Computed values

| Crystal | Space group | Functional | Remark | E<sub>f</sub> [eV per atom] |
|---|---|---|---|---|
| AgAuCdGeTe4 | I-4 | DFT (PBEsol) | - | -0.09 |
| Cu6AlGa | P-6m2 | DFT-LDA | doubtful: it includes the strain energy of another functional's geometry | -0.16 |
| Zr3Cd3Cu2 | P-62m | DFT (PBEsol) | - | -0.13 |
| HfAuAl | #216 | RPA@r2SCAN | - | -0.51 |
| Ca2CdSnN | P4/mmm | AM05 | doubtful: it includes the strain energy of another functional's geometry | -0.49 |
| PbGe3Si | Imm2 | HSE06 hybrid DFT | - | 0.19 |
| Ba6ZrSe5S3 | Fmm2 | optB88-vdW | - | -2.09 |
| SnSc<sub>2</sub>Te<sub>4</sub> | #166 | r2SCAN+SOC | doubtful: it includes the strain energy of another functional's geometry | -1.03 |
| SnCu | #191 | HSE06 hybrid DFT | doubtful: it includes the strain energy of another functional's geometry | 0.06 |
| TiIr2Ga | I4/mmm | RPA@r2SCAN | - | -0.84 |
| CuAgGeSeTe2 | P21 | DFT (PBEsol) | - | -0.06 |
| MoRu<sub>2</sub>Si | #123 | SCAN+rVV10 | - | -0.44 |